Calculated properties

crystal; case; method; remark; result
Cl-modified Al(111) (4.8 Cl nm⁻² added to the bare surface); recoil ejection of AlCl from the surface, kick along the outward normal to the group fragment of 1 Al and 1 Cl as a whole, which has 3 Al-Cl bonds to the surface and whose Al lies 2.08 Å below the highest atom, 0.83 nm² cell at 0 K; r2SCAN molecular dynamics; "this method missed its lab check on differences between elements' cohesive energies; a weaker kick already tears the group apart; the fragment may still share charge with the slab where its flight was stopped; the threshold for a recoil of one of its atoms alone could be quite different"; minimum recoil energy for the Al to leave as AlCl3 6.57 eV
Cl-modified GaAs(110) (3.0 Cl nm⁻² added to the bare surface); recoil ejection of GaCl from the surface, GaCl kicked as a unit along the outward surface normal, shared ligands included, bound by 3 Ga-As and 1 Cl-Ga bonds, Ga 1.91 Å below the topmost atom, 1.35 nm² supercell, T = 0 K; r2SCAN molecular dynamics; "not checked against measurements; it passes close to another atom; the threshold for a recoil of one of its atoms alone could be quite different"; "E_th for recoil ejection 5.77 eV; ratio of threshold recoil energy to frozen-atom removal energy 1.18"
rearranged form of amorphous InGaZnO4 with OH, then modified (added HCl: 1.7 per nm²); recoil ejection of Cl from the surface, kick along the outward normal to the Cl atom, which has 1 Cl-Ga bond to the surface and is outermost, 1.16 nm² cell at 0 K; r2SCAN molecular dynamics; "not checked against measurements; a learned potential made the glass"; "E_th for recoil ejection 5.18 eV; ratio of threshold recoil energy to frozen-atom removal energy 1.13"
F-modified Mo(100) (5.1 F nm⁻² added to the bare surface); recoil ejection of MoF from the surface, kick along the outward normal to the group MoF as a whole with ligands that it shared with its neighbours, which has 9 Mo-Mo and 1 F-Mo bonds to the surface and whose Mo lies 1.48 Å below the highest atom, 0.79 nm² cell at 0 K; r2SCAN molecular dynamics; "this method missed its lab check on differences between elements' cohesive energies; r2SCAN probably overstates the slab's magnetism; the threshold for a recoil of one of its atoms alone could be quite different"; "E_th for recoil ejection 7.14 eV; ratio of threshold recoil energy to frozen-atom removal energy 1.01"
S-modified Cu(111) (13.7 S nm⁻² added to the bare surface); recoil ejection of S from the surface, outward normal impulse on an outermost sulfur atom bound to the surface via 4 copper neighbors, 0.66 nm² simulation cell at 0 K; r2SCAN molecular dynamics; this method missed its lab check on differences between elements' cohesive energies; "E_th for recoil ejection 7.30 eV; ratio of threshold recoil energy to frozen-atom removal energy 1.09"
hydroxylated anatase TiO2(001), with 4.7 terminal OH per nm²; recoil ejection of O from the surface, kick along the outward normal to the O atom, which has 2 O-Ti bonds to the surface and lies 1.62 Å below the highest atom, 1.28 nm² cell at 0 K; r2SCAN molecular dynamics; not checked against measurements; "E_th for recoil ejection 10.1 eV; ratio of threshold recoil energy to frozen-atom removal energy 1.14"
Si(111) with one chemisorbed hydrogen atom on every atop site; recoil ejection of SiH from the surface, whole-group recoil of SiH (3 Si-Si bonds to the surface, Si depth 1.50 Å below the highest atom), polar angle 50° from the outward normal, random unblocked azimuth, 1.15 nm² cell, 0 K; r2SCAN molecular dynamics; "this method missed its lab check on differences between elements' cohesive energies; it passes close to another atom; a weaker kick sends it skimming sideways, and might free it in the end"; "E_th for recoil ejection 10.0 eV; ratio of threshold recoil energy to frozen-atom removal energy 1.44"
rearranged form of amorphous Al2O3 with OH, then modified (added HCl: 3.6 per nm²); recoil ejection of Cl from the surface, kick along the outward normal to the Cl atom, which has no covalent bonds to the surface and is outermost, 1.11 nm² cell at 0 K; r2SCAN molecular dynamics; "not checked against measurements; it's an ion on the surface but leaves neutral, so this includes moving an electron; a learned potential made the glass"; "E_th for recoil ejection 6.64 eV; ratio of threshold recoil energy to frozen-atom removal energy 1.21"
rearranged amorphous SiO2 with free OH, then modified by adding 5.5 HF per nm²; recoil ejection of H from the surface, kick along the outward normal to the H atom and not to its ligands, which has 1 H-F bond to the surface or its ligands and lies 2.42 Å below the highest atom, 1.45 nm² cell at 0 K; r2SCAN molecular dynamics; "not checked against measurements; may be off, as the trajectory didn't conserve energy well; a learned potential made the glass"; "E_th for recoil ejection 6.21 eV; ratio of threshold recoil energy to frozen-atom removal energy 1.03"
bare tetragonal SrTiO3(001), TiO2-ended; recoil ejection of O from the surface, kick along the outward normal to the O atom, which has 2 O-Sr and 2 O-Ti bonds to the surface and is outermost, 1.21 nm² cell at 0 K; r2SCAN molecular dynamics; not checked against measurements; "E_th for recoil ejection 9.96 eV; ratio of threshold recoil energy to frozen-atom removal energy 1.13"
chlorinated monoclinic HfO2(-111), with 2.3 terminal Cl and 6.9 bridging Cl per nm²; recoil ejection of HfCl from the surface, kick along the outward normal to the group HfCl as a whole, which has 5 Hf-O and 1 Hf-Cl bonds to the surface and whose Hf lies 2.30 Å below the highest atom, 1.31 nm² cell at 0 K; r2SCAN molecular dynamics; "not checked against measurements; may be off, as the trajectory didn't conserve energy well; it probably has to squeeze past another atom; the threshold for a recoil of one of its atoms alone could be quite different"; minimum recoil energy for the Hf to leave as HfClO2 22.2 eV
bare (110)-oriented InAs surface; recoil ejection of In from the surface, indium at a depth of 0.72 Å from the slab's highest atom, attached through 3 In–As bonds, recoiling perpendicularly outward, 0 K, 1.57 nm² cell; r2SCAN molecular dynamics; not checked against measurements; "E_th for recoil ejection 6.19 eV; ratio of threshold recoil energy to frozen-atom removal energy 1.13"
initially bare β-Si3N4(10-10), then modified (added HF: 6.8 per nm²); recoil ejection of NH3 from the surface, 1.32 nm² cell at 0 K, NH3 (no covalent bonds to the surface, N 0.69 Å under the highest atom) kicked as a whole along the outward normal; r2SCAN molecular dynamics; "not checked against measurements; may be off, as the trajectory didn't conserve energy well; the threshold for a recoil of one of its atoms alone could be quite different"; "E_th for recoil ejection 0.480 eV; ratio of threshold recoil energy to frozen-atom removal energy 0.88"
O-modified Ru(10-10) (1.1 O nm⁻² added to the bare surface); recoil ejection of O from the surface, outward normal impulse on an outermost oxygen atom bound to the surface via 3 ruthenium neighbors, 0.92 nm² simulation cell at 0 K; r2SCAN molecular dynamics; "this method missed its lab check on differences between elements' cohesive energies; r2SCAN probably overstates the slab's magnetism"; "E_th for recoil ejection 6.10 eV; ratio of threshold recoil energy to frozen-atom removal energy 1.07"